r²SCAN gives HfWCr (space group Imma) a ħω_p (intraband, unscreened) of 3.90 eV, a minimum Drude plasma frequency over polarization directions of 3.71 eV, a lowest volume plasmon energy E$_p$ of 9.86 eV, a total solar absorptance of an opaque surface of 38 %, a daylight transmission at 10 nm thickness of 12 % and a hyperbolic bandwidth of 0.00 eV.
r²SCAN predicts that NiAuS$_2$ (space group P6$_3$/mmc) has a ħω_p (intraband, unscreened) of 2.43 eV, a minimum Drude plasma frequency over polarization directions of 0.81 eV, a lowest volume plasmon energy E$_p$ of 19.65 eV, a total solar absorptance of an opaque surface of 57 %, a daylight transmission at 10 nm thickness of 34 % and a hyperbolic bandwidth of 0.41 eV.